| compound | system | theory | remark | ΔQ relative to Ti self-diffusion (ΔE_m − E_b, vacancy mechanism, E_b > 0 for attraction) [eV] |
|---|---|---|---|---|
| Pd-for-Ti substitution in amorphous Ru₅₀Ti₅₀ | sample mean, one value per site | RPBE on r2SCAN geometries | the same calculation in r2SCAN missed its lab check; a learned potential made the glass; only 1 site gave a value; sites were chosen for an easy hop of the host's atom | -0.11 |
| Li on Ti's site in amorphous TiSi | mean over sites | PBEsol on r2SCAN geometries | not checked against measurements; a learned potential made the glass; only 2 sites gave a value; sites were chosen for an easy hop of the host's atom | -0.80 |